Computed values

## MoN in P63/mmc, +1.6% uniaxial strain along [1-100]
HSE06 results
theoretical bandgap: 0.00 eV
experiment: unstrained MoN (hexagonal, ordered, P63mc): band gap = 0 eV (a metal, no gap)

## YMoN3 in Ama2
GW (G0W0@r2SCAN) results
theoretical bandgap: 1.97 eV